Calculated properties

GaNiMn$_{2}$ (Fm$\bar{3}$m) was studied in DFT-r2SCAN, where its modulus of rigidity equals 56 GPa and its Young modulus equals 145 GPa.